DFT results

Compound & Space group & Case & Method & Remark & Result \\
\hline
cubic MoBaO3 & - & Cr_Mo, 1 in 8 & LDA & doubtful & net spin moment of the cell 3.151 μB \\
ordered Mg0.2Zn0.8S0.6Te0.4 (11-20) & #160 & 4.0 Å film & HSE03 & - & computed band gap 3.59 eV \\